Simulation summary

gaseous Fe(PF3)3⁺, quartet, cation of: tris(trifluorophosphine)iron by ωB97X-D3(BJ) => central atom–ligand distance d(Fe–P) 2.327 angstrom, smallest angle subtended at iron by two bonded phosphorus atoms 112 degrees, largest phosphorus–iron–phosphorus bond angle 114 degrees
gaseous Fe(PF3)2⁻, quartet, anion of: bis(trifluorophosphine)iron by ωB97X-D3(BJ) => central atom–ligand distance d(Fe–P) 2.080 angstrom, angle P-Fe-P 91 degrees